{"formula": "monoclinic Al5GaP4As2", "sg": "Cm, monoclinic", "xc": "LAK", "remark": "doubtful: it includes the strain energy of another functional's geometry", "formation energy [eV per atom]": -0.67}
{"formula": "ZrIr2Si", "case": "thin film exposing the (001) face, film thickness ~10 Å, plane indexed on the ordered lattice, Ni replacing the outermost Ir atoms", "xc": "HSE06", "theoretical E_g [eV]": 0.00}
{"formula": "trigonal Ti3SiCN", "sg": "P-3m1, trigonal", "case": "neutral B interstitial (B_{i}), vs. pure elements, 48 atoms/cell", "xc": "r2SCAN", "remark": "doubtful", "defect formation enthalpy ΔH_f [eV]": 0.87}
{"formula": "cubic Pt7Ge", "sg": "Fm-3m, cubic", "case": "neutral Pt vacancy (VPt) (next to 12 Pt), 32 atoms per supercell", "xc": "r2SCAN", "electronic DOS in a window of about ±0.4 eV centered on the Fermi energy [states/eV per atom]": 0.914}
{"formula": "cubic bismuth orthosilicate (Bi4Si3O12)", "sg": "I-43d, cubic", "case": "Si-site Mg (MgSi), 1 of 6 replaced", "xc": "r2SCAN", "length of lattice vector a [Å]": 10.35, "avg. dopant–NN distance (4 neighbors) [Å]": 1.926, "ΔV_atom/V_atom [%]": 1.172}
{"formula": "orthorhombic BiAlO3", "sg": "Pnma, orthorhombic", "xc": "r2SCAN", "length of lattice vector a [Å]": 5.380, "b lattice parameter [Å]": 7.547, "lattice parameter c [Å]": 5.329, "crystallographic density D_x [g/cm³]": 8.716, "average nearest-neighbor distance [Å]": 2.012, "shortest interatomic distance [Å]": 1.917, "experiment": "BiAlO3 (perovskite, R3c): density = 8.201 g/cm³ (from unit-cell volume)"}
{"formula": "monoclinic Ga2Al2AsSb3", "sg": "Cm, monoclinic", "case": "(010) facet, d_slab = 4.3 Å", "xc": "HSE06", "theoretical E_g [eV]": 1.97}
{"formula": "rhombohedral Zn2Ga3AlO8", "sg": "R-3m, rhombohedral", "xc": "r2SCAN", "length of lattice vector a [Å]": 5.874, "lattice parameter c [Å]": 14.26}
{"formula": "Li2CuSn2", "case": "thin film exposing the (001) face, thickness t ≈ 10 Å", "xc": "HISS", "E_vac − E_F [eV]": 3.99}
{"formula": "tetragonal Cr4Fe5", "sg": "I4/mmm, tetragonal", "xc": "r2SCAN", "volume [Å3/atom]": 11.5}
{"formula": "Na2Ti6O13", "sg": "C2/m", "case": "Pb substituting for Na, 1 in 4", "xc": "r2SCAN", "remark": "doubtful", "net spin magnetic moment per cell [μ_B]": 1}
{"formula": "B-type scandium sesquioxide", "case": "Sc-site Au (AuSc) (site 2 of 3), 1 of 12 replaced", "xc": "HSE06", "theoretical largest eigenvalue gap in the neighborhood of the Fermi level [eV]": 3.992, "theoretical HOMO-LUMO gap [eV]": 3.992, "experiment": "undoped Sc2O3 (Ia-3): band gap = 5.7 eV"}
{"formula": "tetragonal LaZn2GaGe", "sg": "P4/nmm, tetragonal", "xc": "HSE12s", "electronic DOS in a window of about ±0.4 eV centered on the Fermi energy [states/eV per atom]": 0.170}
{"formula": "tetragonal In2SbBi", "sg": "I-42d, tetragonal", "case": "(110) facet, d_slab = 7.0 Å", "xc": "HSE06", "electron affinity [eV]": 4.07}
{"formula": "tetragonal CoPt8", "sg": "I4/mmm, tetragonal", "case": "(100) facet, d_slab = 12.4 Å", "xc": "PBEsol", "theoretical E_g [eV]": 0.00}
{"formula": "monoclinic Sr3Mg3Ga8", "sg": "C2/m, monoclinic", "xc": "r2SCAN", "electronic DOS in a window of about ±0.4 eV centered on the Fermi energy [states/eV per atom]": 0.282}